Computed values

compound	symmetry	system	experiment	method	remark	result
NiIrBaSi<sub>2</sub>	I-4m2, no. 119	-	-	DFT (LDA)	-	D(E) averaged from about 0.2 eV below to about 0.2 eV above E<sub>F</sub> 0.555 states/eV per atom
W<sub>4</sub>VTa	P4/mmm, no. 123	-	-	MACE-MPA-0 (machine-learned potential)	-	formation energy -0.10 eV atom⁻¹
ZnCdSeTe	I2<sub>1</sub>2<sub>1</sub>2<sub>1</sub>, no. 24	Bi substituting for Se (Bi<sub>Se</sub>) (site 2 of 2), substituted fraction x = 1/8	-	mBEEF	doubtful	net μ<sub>spin</sub> per cell 0.333 Bohr magnetons; max. atomic spin moment m<sub>s</sub> 0.088 Bohr magnetons
FeF3	I41/amd	-	-	PBEsol+DMFT	-	largest lasting magnetic moment of any d shell in the paramagnetic regime 4.798 Bohr magnetons; maximum short-time (τ = 0) d-shell moment 4.817 Bohr magnetons
SbTe<sub>5</sub>	P2/m, no. 10	neutral Te vacancy (V<sub>Te</sub>) (next to 6 Te), 48-site supercell	-	MS0	-	D(E) averaged from about 0.4 eV below to about 0.4 eV above E<sub>F</sub> 0.444 states/eV per atom
In<sub>7</sub>Pd<sub>2</sub>Ca (100) surface	I4/mmm, no. 139	9.2 Å slab	-	rev-vdW-DF2	-	computed energy band gap 0.00 eV
CuPd<sub>2</sub>Mg<sub>6</sub>	P-3m1, no. 164	-	-	optB86b-vdW	-	D(E) averaged from about 0.4 eV below to about 0.4 eV above E<sub>F</sub> 0.335 states/eV per atom
omega-Ti	-	-	-	DFT-r2SCAN	-	D(E) averaged from about 0.4 eV below to about 0.4 eV above E<sub>F</sub> 1.023 states/eV per atom
Cr<sub>2</sub>ScYO<sub>8</sub> (100) surface	I-4m2, no. 119	6.9 Å slab	-	DFT-HSE06	-	computed energy band gap 2.24 eV
Cd<sub>3</sub>Mg<sub>2</sub>Se<sub>2</sub>Te<sub>3</sub>	I-4m2, no. 119	Na substituting for Mg (Na<sub>Mg</sub>), substituted fraction x = 1/6	-	DFT-r2SCAN	-	computed width of the largest electronic gap close to E<sub>F</sub> 1.554 eV; computed energy gap between occupied and unoccupied states 0.000 eV
LuNbO4	C2/m	(110) surface, 11.3 Å film	-	DFT-r2SCAN	-	ionization potential 6.88 eV
ordered Hf<sub>0.5</sub>Ti<sub>0.5</sub>V<sub>5</sub>	C2/m, no. 12	-	-	DFT-r2SCAN	-	atomic volume 14.3 Å^3/atom
Co<sub>2</sub>MnTa	Fm-3m, no. 225	-	-	DFT-PBEsol	-	magnetic moment 1.45 μ_B/atom
Ge<sub>5</sub>S<sub>2</sub>Se<sub>2</sub>Te (010) surface	Cm, no. 8	7.8 Å slab	-	SG4	-	conduction band minimum below the vacuum level 3.96 eV
ordered Hf<sub>0.25</sub>Ti<sub>0.75</sub>N	I4/mmm, no. 139	neutral N vacancy (V<sub>N</sub>) (next to 2 Hf and 4 Ti), relative to the pure elements, supercell of 32 atoms	-	DFT-r2SCAN	-	energy of formation 3.47 eV
SbAsO<sub>3</sub>	P2<sub>1</sub>/c, no. 14	-	-	DFT (LDA)	-	computed energy band gap 3.37 eV
TaZrO<sub>4</sub>	P-1, no. 2	-	-	DFT-r2SCAN	-	D(E) averaged from about 0.4 eV below to about 0.4 eV above E<sub>F</sub> 0.471 states/eV per atom
Pt<sub>5</sub>RhTa<sub>6</sub>	Immm, no. 71	-	-	DFT-PBEsol	-	frequency of the lowest Γ-point optical mode (negative values denote imaginary frequencies) 96.96 cm-1
In2Al2P3As	Fmm2	neutral As-on-In antisite, 32-atom cell	-	PBEsol+D3(BJ)	-	computed width of the largest electronic gap close to E<sub>F</sub> 0.341 eV; computed energy gap between occupied and unoccupied states 0.341 eV
chalcopyrite ZnSiAs2	I-42d	Co substituting for Zn, 1 in 8	-	DFT-r2SCAN	-	substitutional energy 0.97 eV
GaInO<sub>3</sub> II	-	Cr substituting for In (Cr<sub>In</sub>), substituted fraction x = 1/6	-	DFT-r2SCAN	-	substitutional energy -1.14 eV
cubic SnO<sub>2</sub>	Pa-3, no. 205	-	-	WC	-	median photon energy hν for optical transitions 7.202 eV
Ir<sub>5</sub>Ta<sub>3</sub>	Pbam, no. 55	-	-	DFT-HSE06	-	computed energy band gap 0.00 eV
Ni<sub>4</sub>W	C2/m, no. 12	Au substituting for Ni (Au<sub>Ni</sub>), substituted fraction x = 1/24	-	DFT-PBEsol	-	D(E) averaged from about 0.4 eV below to about 0.4 eV above E<sub>F</sub> 0.970 states/eV per atom
PdCoP (100) surface	P4/nmm, no. 129	3.6 Å slab	-	r2SCAN+rVV10	doubtful	D(E) averaged from about 0.2 eV below to about 0.2 eV above E<sub>F</sub> 0.668 states/eV per atom
Ti<sub>4</sub>Zr<sub>3</sub>N<sub>7</sub>	R-3m, no. 166	C substituting for N (C<sub>N</sub>) (site 4 of 4), 4.76% C doping	-	HSE03	-	D(E) averaged from about 0.4 eV below to about 0.4 eV above E<sub>F</sub> 0.320 states/eV per atom
Ga3NPAs	P3m1	neutral As vacancy (site 1 of 2), 36-atom cell	-	optPBE-vdW	-	computed energy gap between occupied and unoccupied states 0.000 eV
Ta<sub>2</sub>O<sub>5</sub>	Cmmm, no. 65	Se substituting for O (Se<sub>O</sub>) (site 3 of 3), substituted fraction x = 1/30	undoped Ta2O5 (phase not stated): band gap 3.9 eV	DFT-HSE06	-	computed width of the largest electronic gap close to E<sub>F</sub> 2.484 eV; computed energy gap between occupied and unoccupied states 2.484 eV
V<sub>5</sub>Sb<sub>4</sub> (110) surface	I4/m, no. 87	6.9 Å slab	-	DFT-PBEsol	-	surface energy γ 0.65 J/m^2
Al<sub>7</sub>Ga<sub>2</sub>W<sub>2</sub>	-	slab model of the (010) surface, thickness t ≈ 12 Å (ordered-cell indices), In substitution at the outermost Ga sites	-	DFT-r2SCAN	-	workfunction 4.38 eV
TiTaCr4	F-43m	neutral Ti-on-Cr antisite, 24-atom cell	-	DFT-HSE06	-	D(E) averaged from about 0.4 eV below to about 0.4 eV above E<sub>F</sub> 0.382 states/eV per atom
RuNiSi	P3m1	Pt substituting for Ru (next to 5 Ni, 3 Ru and 6 Si), 16.7% Pt	-	optPBE-vdW	-	D(E) averaged from about 0.4 eV below to about 0.4 eV above E<sub>F</sub> 0.595 states/eV per atom